Calculated properties

r²SCAN gives Au at the Ag position in AgCuFe2O4 (space group P-6m2) (on 1 of 4 sublattice sites) a total spin magnetic moment of the cell of 40 μB and a highest spin magnetic moment among all atomic sites of 4.052 μB.
r²SCAN gives Re at the Cu position in stannite copper zinc germanium selenide (on 1 of 8 sublattice sites) (remark: doubtful: the moment doesn't fit the electron count, so bands are partly filled on this k-mesh) a total spin magnetic moment of the cell of 0.750 μB and a highest spin magnetic moment among all atomic sites of 0.370 μB.
r2SCAN+rVV10 predicts that Cr at the Mg position in zinc-blende magnesium selenide (space group F-43m) (on 1 of 27 sublattice sites) has a total spin magnetic moment of the cell of 4 μB and a highest spin magnetic moment among all atomic sites of 3.667 μB.
GAM gives a neutral Al-on-Mg antisite in a sheet of Mg2Al2S2Se3 (cell size N_atoms = 36) (remark: doubtful) a total spin magnetic moment of the cell of 0.295 μB and a highest spin magnetic moment among all atomic sites of 0.013 μB.
PBEsol predicts that Na substituting for Sr in Sr2SnO4 (space group P42/ncm) (1 in 8) has a total spin magnetic moment of the cell of 1 μB and a highest spin magnetic moment among all atomic sites of 0.154 μB.
B1WC gives neutral interstitial Sr in Sr2Zn2Sb2O (space group P63/mmc) (cell size N_atoms = 42) (remark: doubtful) a total spin magnetic moment of the cell of 0.000 μB.
MS0 gives a neutral F vacancy defect (site 3 of 3) in MgCoF5 (space group C2/c) (cell size N_atoms = 28) (remark: not the ground state) a total spin magnetic moment of the cell of 15 μB and a highest spin magnetic moment among all atomic sites of 3.237 μB.
MS0 gives a neutral Sn vacancy defect in SnCr2Te4 (space group I41/amd) (cell size N_atoms = 28) (remark: doubtful: the moment doesn't fit the electron count, so bands are partly filled on this k-mesh) a total spin magnetic moment of the cell of 23.63 μB and a highest spin magnetic moment among all atomic sites of 3.209 μB.
LDA predicts that Bi at the Se position (site 2 of 5) in Hf4S3Se5 (space group Pm) (on 1 of 10 sublattice sites) (remark: doubtful) has a total spin magnetic moment of the cell of 0.000 μB and a highest spin magnetic moment among all atomic sites of 0.000 μB.
MVS gives Ag substituting for Mg (site 2 of 6) in Mg3ZnO4 (space group R3m) (5.56% Ag) a total spin magnetic moment of the cell of 1.002 μB and a highest spin magnetic moment among all atomic sites of 0.382 μB.
r²SCAN gives a neutral Cu interstitial in LiRaFeF6 (space group P312) (cell size N_atoms = 27) a total spin magnetic moment of the cell of 14 μB and a highest spin magnetic moment among all atomic sites of 3.968 μB.
r²SCAN gives a neutral Li vacancy defect in Na2Li2ZrO4 (space group C2/m) (cell size N_atoms = 27) a total spin magnetic moment of the cell of 1 μB and a highest spin magnetic moment among all atomic sites of 0.192 μB.
PBEsol predicts that a neutral Ga vacancy defect in YGa2AlN4 (space group Pmm2) (cell size N_atoms = 32) has a total spin magnetic moment of the cell of 3 μB and a highest spin magnetic moment among all atomic sites of 0.493 μB.
r²SCAN gives a neutral Sn vacancy defect (site 2 of 3) in Sn3GeO8 (space group Cm) (cell size N_atoms = 36) a total spin magnetic moment of the cell of 4 μB and a highest spin magnetic moment among all atomic sites of 0.786 μB.
mBEEF gives Be at the B position in AgBGeO4 (space group I-4) (on 1 of 4 sublattice sites) a total spin magnetic moment of the cell of 1 μB and a highest spin magnetic moment among all atomic sites of 0.152 μB.
PBEsol gives Zr at the vanadium position in α-vanadium pentoxide (space group Pmmn) (on 1 of 8 sublattice sites) a total spin magnetic moment of the cell of 1 μB and a highest spin magnetic moment among all atomic sites of 0.434 μB.